HSE06 ΔSCF on r²SCAN+rVV10 geometries run on Br-terminated Si(100)-(2×1) (one Br per dimer atom), surface Si atom (bonded to 4 Si; 3.3 Å below the surface's top heavy atom; one of 8 alike) (remark: its lab check passed, but had no case like this) finished: silicon 2p3/2 ionisation energy referred to the vacuum level and calibrated against one measured line = 104.75 eV, Si 2p3/2 chemical shift referenced to the substrate's own Si 2p3/2 line = -0.07 eV